Calculated properties

With AMSET (on r2SCAN's bands), we obtain for Ba3In2O6 [#139] an electron mobility in the cell of 37.0 cm²/(V s) and a μh in the photovoltaic cell of 9.0 cm²/(V s).

Calculations on CuMg2V2O8 [P21/c] with r2SCAN+rVV10 yield a theoretical bandgap of 1.31 eV.

Calculations on a theta-Fe3C(121) slab with DFT-r2SCAN yield a WF of 4.42 eV.

Calculations on ZnIn2Te4 [I-4] with HSE06+D3 yield a theoretical bandgap of 1.83 eV. As measured, ZnIn2Te4 (I-4) has a band gap of 1.4 eV (indirect, photoconductivity).

With DFT-r2SCAN, we obtain for La2MnH6 [#225] a total magnetic moment per atom of 0.06 μB/atom.

With DFT-r2SCAN, we obtain for Ga4GeS4 [Pa-3] a total magnetic moment per atom of 0.00 μB/atom.

With DFT-r2SCAN, we obtain for a cubic SrCl2(110) slab a surface energy σ of 0.30 J/m².

With DFT-r2SCAN, we obtain for KSbTeO6 [#74] a cell volume per atom of 14.5 Å^3/atom.

Calculations on RbMo3S3 [#176] with DFT-r2SCAN yield a total magnetic moment per atom of 0.00 μB/atom.

With DFT-r2SCAN, we obtain for ordered W0.25Mo0.75 [#225] a cell volume per atom of 15.7 Å^3/atom.

Calculations on Zn3MnS4 [I-42m] with r2SCAN+rVV10 yield a max. atomic moment of 4.17 μ_B, a net magnetization of 0.00 T and an energy advantage of parallel spin alignment over the best alternative arrangement of -7 meV per magnetic atom.

With DFT-r2SCAN, we obtain for Chevrel phase CaMo6Se8 a theoretical bandgap of 0.00 eV.

With r2SCAN+rVV10, we obtain for ordered CdSe0.875S0.125 [#216] a total magnetic moment per atom of 0.00 μB/atom.

Calculations on NbMo2O6 [P42/mnm] with DFT-r2SCAN yield a shear modulus of 91 GPa and a Young's modulus E of 240 GPa.

Calculations on YAlTeO6 [P-31c] with DFT-HSE06 yield a theoretical direct band gap of 5.81 eV.

Calculations on La2FeGa10 [I4/mmm] with DFT-r2SCAN yield a shear modulus of 34 GPa and a Young's modulus E of 90 GPa.